First-principles data

## α-Al<sub>2</sub>O<sub>3</sub>, Ge<sub>Al</sub>-Hf<sub>Al</sub> associate, charge +1, spin 1/2, about C3 symmetry, nucleus: Al with 6 O at 1.83 to 2.05 Å, 2.92 Å from the atom with the most spin, mean of 3 alike
PBEsol on HSE06 geometries results
remark: this charge is never the stable one; the isotropic part lacks core polarization
²⁷Al isotropic hyperfine coupling constant: -4.05 MHz
axial part b of the aluminum-27 hyperfine interaction (A∥ = A<sub>iso</sub> + 2b): 0.45 MHz

## wurtzite AlN (space group P63mc), Ca on Al's site next to S on N's site, charge +1, spin 1/2, about Cs symmetry, nucleus: Al with 4 N at 1.85 to 1.97 Å, 1.97 Å from the atom with the most spin
PBEsol on HSE06 geometries results
remark: the isotropic part lacks core polarization
²⁷Al isotropic hyperfine coupling constant: -11.9 MHz
axial part b of the aluminum-27 hyperfine interaction (A∥ = A<sub>iso</sub> + 2b): 0.51 MHz